DFT results

Task: estimate the PW6B95-D3(BJ)//ωB97X-D3(BJ) result for the Nb((CH₃)₃CN)(N(CH₃)₂)3 + CH₃OH → Nb((CH₃)₃CNH)(N(CH₃)₂)3(CH₃O) addition channel in the gas phase (remark: not checked against measurements).
Answer: ΔH_rxn at 298 K -72.3 kJ mol⁻¹